First-principles data

Task: estimate the DFT-r2SCAN result for CdHgCsF6 in C2/m.
Answer: energy separation to the next valence band of the same spin 0.00 eV

Task: estimate the DFT-r2SCAN result for RhAuSr2O6 in C2/m.
Answer: energy separation to the next valence band of the same spin 0.25 eV